Computed values

With B2GP-PLYP-D3(BJ)//ωB97X-D3(BJ), we obtain for dissociative electron attachment to gas-phase Ge(SH) giving SH⁻ and Ge (remark: not checked against measurements; an atom's spin-orbit lowering may be too small) a thermochemical threshold at 0 K of 1.14 eV. Calculations on HfCl4 adsorbed on a full inhibitor layer of 1-hexyne (bound by BuCCH → C6H9* + ½ H2; 5.4 per nm²), less one molecule per cell, on clean W(110) surface (cell footprint 1.48 nm²) with transition-state theory on optB88-vdW//r2SCAN+rVV10 (remark: not checked against measurements; with estimated vibrations) yield a lg(k_des/s⁻¹), molecular desorption, T = 150 °C of 11.9 and a lg(k_des/s⁻¹), molecular desorption, T = 250 °C of 12.8. With PBEsol, we obtain for the Ba2TiO4 member of the Ruddlesden-Popper homologous series ((001) epilayer with -2% biaxial strain, sp. gr. I4/mmm) (remark: not checked against measurements) a lowest zone-centre optical mode frequency (28-atom cell, LO–TO splitting neglected) of 49 cm^-1 and a highest Γ-point optical phonon frequency (28-atom cell, without LO-TO splitting) of 775 cm^-1. With LAK on r2SCAN geometries, we obtain for bulk SiGe (F-43m) in which 3.7% of the silicon sites are occupied by phosphorus (impurity density 8.7×10²⁰ cm⁻³) (neutral dopants arranged periodically in an ordered alloy, fixed undoped r2SCAN cell, without spin-orbit interaction) (remark: the same calculation in HSE06 missed its lab check) a theoretical change in Eg with doping (host-like valence edge to host-like conduction edge) of 0.003 eV. With rev-vdW-DF2, we obtain for the elementary step CH3CH(CH3)NC(CH3)NC(CH2)CH3* → CH3CH(CH3)NC(CH3)N* + CH3CCH2* on θ-CuAl2(001) with Al termination a transition-state C–N bond length for the bond being broken of 2.08 Å, a modulus of the imaginary harmonic frequency of the transition structure on a rigid slab of 311 cm^-1, a net adsorbate charge at the transition state from Bader analysis of -2.51 e and a change in forward activation energy on including zero-point energy of -0.06 eV. With r2SCAN-D4/SMD//B3LYP-D4, we obtain for the aqueous-phase water attack that breaks the Si-O bond of the Si oxynitride model cluster Si(NHSiH3)2(OH)-OSiH3 (associative pathway in pure water, 3 extra explicit H2O) (remark: this method missed its lab check; in ωB97M-V/SMD it lies below a neighboring minimum, so is no barrier from that side) a Gibbs energy change at 25 °C on going from the separated reactants to transition state 1 (Si-O formation accompanied by 2 H transfers) of 65.8 kJ mol⁻¹ and a free-energy change from the separated reactants to the second transition state (Si–O bond scission accompanied by hydrogen transfer) at 25 °C of 73.6 kJ mol⁻¹. With r²SCAN, we obtain for a Ga atom (bonded to 4 O; 3.97 Å from the defect) at interstitial H (charge -1; as H on metal; nearest metals Zn at 1.6 Å, Zn at 1.7 Å, Ga at 2.5 Å, Ga at 2.8 Å and In at 3.5 Å) in amorphous InGaZnO4 (remark: not checked against measurements; a learned potential made the glass; usually not the lowest form at this charge; includes a lasting rearrangement of the glass; without the cell's charged background, about 0.2 eV higher per unit of positive charge; with the core hole its sign may differ) an initial-state chemical shift of the Ga 1s binding energy from its mean in the defect-free film of -0.06 eV and a ΔEB(Ga 1s, initial state) with respect to the same site in the defect-free cell of 0.07 eV. With LAK ΔSCF on r2SCAN geometries, we obtain for a metal with a share of the trapped electrons at interstitial H (charge -1; with two electrons trapped on metals) in a-In-Zn-O (cation ratio In:Zn = 1:2) (remark: not checked against measurements; a learned potential made the glass; without the cell's charged background, about 0.2 eV higher per unit of positive charge; most sites may ionize in a larger cell; some sites include a lasting rearrangement of the glass; most sites are probably less stable than at charge +1) an In 3d XPS binding-energy shift from the element's average in the defect-free film (mean over 9 In-occupied sites) of -0.21 eV, a minimum In 3d core-level binding-energy shift over 9 In sites (relative to the In mean in the defect-free film) of -0.59 eV and an In 3d core-level binding energy shift relative to the In average in the defect-free film (maximum over 9 sites where the atom is In) of 0.30 eV. Calculations on the (132) face of nickel disilicide (NiSi2) (fluorite structure, unreconstructed, terrace ending in a whole Si-Ni-Si layer, vicinal to (111), lowest-energy edge termination in PBEsol at midway chemical potentials, whose least coordinated atom is Si with 5 neighbours, stoichiometric) with r2SCAN+rVV10 on rescaled PBEsol geometries (remark: not checked against measurements) yield a work function of 4.91 eV. Calculations on O-atom loss on electron ionization of gaseous TeO3 (products: TeO2⁺ + O + 2 e⁻) with ωB97M-V//ωB97X-D3(BJ) (remark: not checked against measurements; unsure, as CCSD(T) disagrees) yield a thermochemical threshold at 0 K of 12.40 eV. With r2SCAN+rVV10, we obtain for hydroxylated anatase TiO2 (001) surface, terminal OH density 4.7 nm⁻², following replacement of 0.8 OH nm⁻² by Br (simulation cell with a 1.28 nm² cross-section parallel to the surface) (remark: a rebuilt layer, which a real surface needn't reach) an Ev of the slab's upper half relative to E_vac of -7.88 eV and a lowest unoccupied state in the upper half of the slab, referenced to the vacuum level of -5.46 eV. With r2SCAN+rVV10, we obtain for a free-standing (0001) film of 4 cation layers cut from hexagonal (P-3m1) La2O3 (indexed with a = 3.9 Å, b = 3.9 Å, c = 6.1 Å, slab cell relaxed in plane, per-area values normalized to the as-cut area, no adsorbates) (remark: the same calculation in HSE06 missed its lab check; the k-mesh can miss a band edge) an IE from the bulk valence band edge (two-face mean) of 5.79 eV. With r2SCAN-D4/SMD//B3LYP-D4, we obtain for aqueous-phase scission of the silicon–tin bond in SiF3-SnH3 (a molecular model for SiGeSn) by the HF2⁻ ion (plus 3 explicit H2O, etchant conc. 1 M, proceeding associatively) (remark: this method missed its lab check) a Gibbs free energy change at 25 °C from the separated reactants to transition state 4 (H-transfer step) of -42.8 kJ mol⁻¹ and a Gibbs free energy change from the separated reactants to the product complex at 25 °C of -135.9 kJ mol⁻¹. Calculations on an Al-for-Mo substitution in 2H-molybdenum diselenide (μi = μi(pure element) for every species) with HSE06 (remark: a hybrid suits this metal reservoir poorly; not checked against measurements) yield a formation energy ΔEf with the Fermi level at the center of the bandgap of 2.52 eV, a most stable charge state with the Fermi level at midgap of -1 e, a formation energy E_f of the defect with charge 0 for a Fermi level at the top of the valence band of 2.71 eV, a formation energy E_f of the defect with charge -1 for a Fermi level at the top of the valence band of 3.23 eV and a formation energy E_f of the defect with charge -2 for a Fermi level at the top of the valence band of 4.18 eV. Calculations on LiNbO3 in R3c (LiNbO3-type structure, in compression along [10-10], other stresses relaxed) with r²SCAN yield an interatomic distance of the most elongated Li-O neighbor pair at 10% strain in compression of 2.052 Å, an interatomic distance of the most elongated Li-O neighbor pair at 12% strain in compression of 2.071 Å, an interatomic distance of the most elongated Li-O neighbor pair at 14% strain in compression of 2.098 Å and an interatomic distance of the most elongated Li-O neighbor pair at 16% strain in compression of 2.138 Å. Calculations on an O atom (bonded to 1 Ga and 3 Zn; to 1 Ga and 2 Zn without the defect; 2.36 Å from the defect) at interstitial H (charge +1; as a hydroxyl; nearest metals Zn at 2.4 Å, In at 2.4 Å, Zn at 2.5 Å, Zn at 2.7 Å and Zn at 2.7 Å) in amorphous phase of In-Ga-Zn-O with 1:3:2 cation stoichiometry with HSE06 on r2SCAN geometries (remark: such values missed their lab check; a learned potential made the glass) yield a nuclear quadrupole coupling constant C_Q of ¹⁷O of -3.56 MHz. Calculations on one Cs atom on free-standing monolayer 1H-MoSe2 with one Se vacancy in the upper face (at the transition state for passing through) with r2SCAN+rVV10 yield an out-of-plane position relative to the sheet centre plane of -1.43 Å, an atoms-in-molecules (AIM) charge on Cs of 0.60 e, a Hirshfeld magnetic moment of Cs of 0.08 Bohr magnetons, a total magnetisation of 1 Bohr magnetons, a nearest-neighbour Cs–Se distance of 2.75 Å and a nearest-neighbour Cs–Mo distance of 2.78 Å. With transition-state theory with Eckart tunneling on PBE0-D3(BJ)//ωB97X-D3(BJ), we obtain for the vapor-phase conversion of WCl5 to W(N(CH3)2)Cl4 by protonolysis with HN(CH3)2 (byproduct HCl) (remark: the same calculation in ωB97M-V missed its lab check on rates; strong spin-orbit coupling is left out) a decadic logarithm of the reaction rate constant in cm³ per molecule per second at 100 °C in the high-pressure limit of -16.5, a decadic logarithm of the reaction rate constant in cm³ per molecule per second at 200 °C in the high-pressure limit of -16.0, a decadic logarithm of the reaction rate constant in cm³ per molecule per second at 300 °C in the high-pressure limit of -15.7 and a decadic logarithm of the reaction rate constant in cm³ per molecule per second at 400 °C in the high-pressure limit of -15.4. Calculations on the reaction C2H5* → CH3CH* + H* on Ir(211) with harmonic transition-state theory on RPBE//rev-vdW-DF2 yield a log₁₀ of the forward rate constant kf (s⁻¹) at 200 °C of 12.4, a log₁₀ of the forward rate constant kf (s⁻¹) at 300 °C of 12.5, a log₁₀ of the forward rate constant kf (s⁻¹) at 400 °C of 12.6 and a log10(k_rev/s⁻¹) at 300 °C, per site at unit coverages of 7.0. With TASK on r2SCAN geometries, we obtain for Al-doped 4H-SiC (P6₃mc, 3.0×10²¹ cm⁻³, 6.25% of Si sites substituted) (neutral impurity under periodic boundary conditions, hexagonal-layer site surrounded by 4 C, site-symmetry group 3m, cell held at the undoped r2SCAN lattice, without spin-orbit coupling) (remark: not checked against measurements; another form is close in energy, and other methods may prefer it) an energy shift upon doping of the lowest component of the split valence band maximum of -0.385 eV, a Bloch spectral weight of the lowest level of the split VBM of 20 %, an energy shift upon doping of the second-lowest component of the split valence band maximum of 0.223 eV and a spectral weight of the second-lowest sublevel of the split valence band edge of 78 %. With DD-r2SCAN, we obtain for an Ag-for-Zn substitution in wurtzite zinc oxide (total magnetic moment 1 μB for q = 0 and 0 μB for q = -1) (remark: such values missed their lab check) a reorganization energy in charge state 0, from the optimized geometry of charge state -1 of 0.73 eV, a Huang–Rhys S of the final charge state 0 after a vertical transition at the geometry of charge state -1 of 16, an effective mode energy in charge state 0, one-dimensional 0/-1 configuration coordinate of 39 meV, a reorganization energy in charge state -1, from the optimized geometry of charge state 0 of 0.83 eV, a Huang–Rhys S of the final charge state -1 after a vertical transition at the geometry of charge state 0 of 20 and an effective mode energy in charge state -1, one-dimensional 0/-1 configuration coordinate of 36 meV. Calculations on the gas-phase reaction HfCl2(NMe2)2 → HfCl(NMe2)2 + Cl with ωB97M(2)//PBE0-D3(BJ) (remark: not checked against measurements) yield a DH_298 (bond dissociation enthalpy) of 529.5 kJ mol⁻¹. With r2SCAN on r2SCAN+rVV10 geometries, we obtain for an O atom (in a molecule with no bond to the surface; bonded to H and C; donating an H bond to O) of intact adsorbed acetylacetone (enol) on α-cristobalite SiO2(101) surface with 2.4 OSi(CH3)3 and 2.4 OH groups per nm² (surface concentration Γ = 0.61 nm⁻²) (remark: one of several forms of this termination; at best metastable, as a reacted form is lower) a Bader charge on O in the ground state of -1.23 e, an atoms-in-molecules (AIM) charge on O with the core vacancy present and its charge counted of -0.74 e and a number of electrons gained by the adsorbate on core-hole formation from Bader analysis, which overestimates the charge transfer of 0.07. With HSE06, we obtain for a C interstitial defect in ferroelectric orthorhombic zirconium dioxide (remark: a lower state may be missing; a charge may not be stable; the host's gap may be too narrow; this method missed its lab check) an acceptor ionization energy (0/-) of 3.50 eV, a (0/-) charge transition level below the CBM of 2.02 eV, a (-/2-) charge transition level above the VBM of 3.56 eV and a (-/2-) charge transition level below the CBM of 1.97 eV.